Computed values

ordered Sc2Se0.5Te2.5 (R-3m, #166) / r2SCAN+SOC (remark: doubtful: it includes the strain energy of another functional's geometry) / formation energy: -1.47 eV atom⁻¹
Mg3Zn3S2Se2Te2 (C2) / optB88-vdW (remark: doubtful: it includes the strain energy of another functional's geometry) / formation energy: -1.00 eV atom⁻¹
TaNiSi (F-43m, #216) / r2SCAN+rVV10 / formation energy: -0.36 eV atom⁻¹
ZrPdAl (P6_3/mmc, #194) / PET-OMat-S (machine-learned potential) / formation energy: -0.67 eV atom⁻¹
In8P3As4Sb (Pm, #6) / r2SCAN+D3(BJ)-ATM (remark: doubtful: it includes the strain energy of another functional's geometry) / formation energy: -0.33 eV atom⁻¹
BaCa5Sr2Ta4O18 (P-6, #174) / MACE-MPA-0 (machine-learned potential) / formation energy: -3.19 eV atom⁻¹
Al3InSb4 (P-43m) / PET-MAD-S 1.6+D3(BJ) (machine-learned potential) / formation energy: -0.21 eV atom⁻¹
CdHg2Zn2Se5 (I-4m2, #119) / WC (remark: doubtful: it includes the strain energy of another functional's geometry) / formation energy: -0.43 eV atom⁻¹
Al3BN2P2 (P3m1, #156) / HSE06 / formation energy: -0.73 eV atom⁻¹
In2Ga4SbP5 (Cm, #8) / PBEsol / formation energy: -0.24 eV atom⁻¹
BeZn3S2Se2 (Pm, #6) / rSCAN (remark: doubtful: it includes the strain energy of another functional's geometry) / formation energy: -0.90 eV atom⁻¹
Rb4Na2PAs (P-6m2, #187) / HSE06 / formation energy: -0.31 eV atom⁻¹